## Zn diffusion along the Σ5 (001) twist grain boundary in fcc Cu
r2SCAN results
remark: this method missed its lab check
migration energy of the Zn–vacancy pair on Cu sites along [310]: 0.37 eV
migration energy of the Zn–vacancy pair on Cu sites along [-130]: 0.36 eV
Zn interstitial(cy) migration barrier along [310]: 0.33 eV
Zn interstitial(cy) migration barrier along [-130]: 0.33 eV